DFT results

Within rev-vdW-DF2//r2SCAN+rVV10, SF6 adsorbate on bixbyite In2O3(111) bearing 3.4 bridging F per nm² from fluorination (0.56 intact molecules per nm²) (remark: not checked against measurements) is found to have an adsorption energy, negative when adsorption is favourable of -0.29 eV.
Within vdW-DF2, Me2Al(OiPr) on bare Al(111) (0.91 intact molecules per nm²) (remark: the same calculation in r2SCAN+rVV10 missed its lab check; counts from the monomer, though the vapour can be largely dimers) is found to have an adsorption energy, negative when adsorption is favourable of -1.16 eV.
Within RPBE//rev-vdW-DF2, SiH2I2 adsorbed on Si-terminated PtSi(011) (axes b < a < c) carrying 6.3 preadsorbed I per nm² (surface cell area 1.58 nm²) (remark: the same calculation in rev-vdW-DF2 missed its lab check on clean surfaces; the surface itself rearranges) is found to have a surface binding energy of the adsorbate, E_b (negative if bound) of 0.34 eV.
Within optB88-vdW//rev-vdW-DF2, atomic I adsorbed on Co/Si-terminated CoSi(100) precovered with 1.9 (EtCp) per nm² (1.56 nm² cell) (remark: the same calculation in rev-vdW-DF2 missed its lab check on clean surfaces) is found to have a surface binding energy of the adsorbate, E_b (negative if bound) of -2.85 eV.
Within optB88-vdW//rev-vdW-DF2, SiCl4* on PF3-precovered Si-terminated t-MoSi2(112) (4.0 PF3 per nm²) (surface cell area 1.24 nm²) (remark: the same calculation in rev-vdW-DF2 missed its lab check on clean surfaces; the surface itself rearranges; the layer rearranges into a lower form than its reference; an adsorbed state may be short-lived; the layer has a lower arrangement that the search missed; the search may have missed a lower arrangement of the layer) is found to have a surface binding energy of the adsorbate, E_b (negative if bound) of -0.51 eV and a shift in adsorption energy vs. the clean surface (positive if weaker) of 0.01 eV.
Ir(Me-amd)(CO)2 adsorbed on Ir(111) precovered with 15.5 Zn per nm² (1.61 nm² cell, Me-amd: N,N'-dimethylacetamidinate) was studied in optB88-vdW//rev-vdW-DF2 (remark: the same calculation in rev-vdW-DF2 missed its lab check on clean surfaces), where its surface binding energy of the adsorbate, E_b (negative if bound) equals -1.42 eV and its shift in adsorption energy vs. the clean surface (positive if weaker) equals 1.94 eV.
Within RPBE-D3//r2SCAN+rVV10, SiHMe3 adsorbed on bare rutile TiO2(110) (0.87 intact molecules per nm²) (remark: not checked against measurements; depends on the slab's thickness; at best metastable, as a reacted form is lower in r2SCAN+rVV10) is found to have an adsorption energy, negative when adsorption is favourable of -0.92 eV.
SiCl2F2/CoSi2(110) with mixed Co/Si termination was studied in rev-vdW-DF2 (remark: this method missed its lab check), where its surface binding energy of the adsorbate, E_b (negative if bound) equals -0.34 eV and its formation energy relative to HF(g), SiH4(g), HCl(g) and H2(g) equals -4.47 eV.
Rh(C2H4)2(C5H7O2) on CO-precovered Rh(111) (7.6 CO per nm²) (1.57 nm² cell, acac: acetylacetonate) was studied in optB88-vdW//rev-vdW-DF2 (remark: the same calculation in rev-vdW-DF2 missed its lab check on clean surfaces), where its surface binding energy of the adsorbate, E_b (negative if bound) equals -1.86 eV.
CH2CHNCH2 adsorbate on NiAl(100), Al-terminated was studied in optB88-vdW//rev-vdW-DF2 (remark: the same calculation in rev-vdW-DF2 missed its lab check), where its surface binding energy of the adsorbate, E_b (negative if bound) equals -3.45 eV and its formation energy E_f with respect to gaseous CH4, NH3 and H2 equals 1.48 eV.
Within RPBE//rev-vdW-DF2, Ru(MeCp)2 adsorbed on Ru(0001) precovered with 10.1 H per nm² (1.59 nm² cell) (remark: the same calculation in rev-vdW-DF2 missed its lab check on clean surfaces; the search may have missed a lower arrangement of the layer) is found to have a surface binding energy of the adsorbate, E_b (negative if bound) of 0.71 eV and a shift in adsorption energy vs. the clean surface (positive if weaker) of 0.22 eV.
TiCpCl3 adsorbed on Si/Ti-terminated Ti5Si3(0001) was studied in rev-vdW-DF2 (remark: this method missed its lab check; the program warned about an electronic state), where its surface binding energy of the adsorbate, E_b (negative if bound) equals -2.57 eV and its formation energy (reference phases: Ti(s), CH4(g), HCl(g), H2(g)) equals -1.42 eV.